Simulation summary

At the rev-vdW-DF2 level, Zn(C2H5)2/Ru(0001) (clean surface) (coverage 0.63 per nm², reacted: split into ZnC2H5 (on Ru) and C2H5 (on Ru), 1 Zn-C bond opened) (remark: the same calculation in r2SCAN+rVV10 missed its lab check) shows a reactive adsorption energy relative to the gas-phase molecule (negative = exothermic) of -2.38 eV.
According to PBE0-D3(BJ), gaseous TaCl2(OH)3 has a total dipole moment of 2.41 D, an energy of the highest occupied molecular orbital of -8.65 eV, a calculated HOMO-LUMO energy gap of 6.45 eV, a zero-point vibrational correction of 111.2 kJ mol⁻¹, an absolute entropy at 298 K (standard state) of 418 J/(mol K) and an ω of the strongest IR band (harmonic) of 3976 cm^-1.